{"compound": "cyclo[C(CHCH)CHCHCHCH] adsorbed on Al/Co-terminated CoAl(110)", "method": "rev-vdW-DF2", "closest C(ads)–Co(surf) contact [Å]": 1.96, "closest C(ads)–Al(surf) contact [Å]": 2.25, "longest C–C bond in the adsorbed species [Å]": 1.48}
{"compound": "gas-phase dissociation Fe(CO)3(OH2)⁻ (in loosely held pieces) → Fe(CO)2(OH2)⁻ (as loosely held pieces) + CO", "method": "ωB97M-V//ωB97X-D3(BJ)", "remark": "not checked against measurements; the double hybrid and the other functionals disagree; a ground state's spin is unsure; spin-contaminated", "reaction energy for dissociation at 0 K [eV]": 1.56}
{"compound": "amorphous InGaZnO4", "system": "In atom (with a share of the trapped electrons; neighbours O at 2.12, 2.15 and 2.19 Å; nearest metal Zn at 2.63 Å; 3.6 Å from the defect) at interstitial H (charge -1; as a hydroxyl; nearest metals Ga at 2.2 Å, Zn at 2.4 Å, Ga at 2.4 Å, In at 2.9 Å and Ga at 3.0 Å)", "method": "LAK on r2SCAN geometries", "remark": "such values missed their lab check, which had only other elements; a learned potential made the glass; metals trap two of the electrons, and in HSE06 such forms are almost never as stable as charge +1; includes a lasting rearrangement of the glass", "C_Q (e²qQ/h) of ¹¹⁵In [MHz]": -254, "electric field gradient asymmetry parameter": 0.24}
{"compound": "gas-phase reaction Al(CH3CH(CH2)CH3)2(iPr-amd) → Al(CH3CH(CH2)CH3)(iPr-amd) + CH3CH(CH2)CH3", "system": "iPr-amd: N,N'-diisopropylacetamidinate", "method": "r2SCAN-D4//PBE0-D3(BJ)", "remark": "not checked against measurements", "298 K enthalpy of reaction [kJ/mol]": 312.7}
{"compound": "elementary step CH2OH* → HCHO* + H* at the Co/Si-terminated (100) surface of CoSi", "method": "rev-vdW-DF2", "remark": "this method missed its lab check", "Ea from the adsorbed reactant [eV]": 0.60}
{"compound": "a-GeO2", "system": "reaction Ge-O + H2O → Ge-OH + H-O of one molecule with one Ge-O bond, site selected as typical, Ge–O distance 1.76 Å, first shell of 4 O for the attacked Ge and 2 Ge for the leaving O, Ge–O–Ge = 126°", "method": "r2SCAN+rVV10", "remark": "this method missed its lab check on reaction energies; a learned potential made the glass; other bonds change too", "overall reaction energy from the free gas molecule and guest-free glass to the product (negative if downhill) [eV]": -0.06}
{"compound": "amorphous Al2O3 with 7.2 F per nm²", "system": "etch step HCl(g) → Cl (on 1 Al) + H (on 1 O) (HCl splitting its H-Cl bond, starting over Al and O), 1.11 nm² cell", "method": "HSE06-D3(BJ)//r2SCAN+rVV10", "remark": "one patch of a glass that a learned potential made; the surface is metastable, as it has a lower form", "calculated gap between the highest occupied and lowest unoccupied levels of the thin slab before reaction, including surface states [eV]": 5.53, "slab HOMO energy vs. vacuum before the reaction step [eV]": -9.28, "vacuum-aligned LUMO level of the starting slab [eV]": -3.74, "calculated electronic gap of the thin slab model at the TS geometry, counting surface states [eV]": 5.57}
{"compound": "amorphous In-Ga-Zn oxide (In:Ga:Zn = 3:1:2)", "system": "O atom (neighbours Ga at 1.88 Å (which has 5 O), Zn at 2.08 Å (5 O), In at 2.09 Å (5 O), Zn at 2.19 Å (5 O); 3.2 Å from the defect) at an O vacancy holding one H (charge +1; as H on metal; the missing O was bonded to 3 In; nearest metals In at 2.1 Å, In at 2.2 Å, In at 2.6 Å, Zn at 3.3 Å and Zn at 3.5 Å)", "method": "r²SCAN", "remark": "such values missed their lab check; a learned potential made the glass", "¹⁷O C_Q [MHz]": 3.51, "electric field gradient asymmetry parameter": 0.77}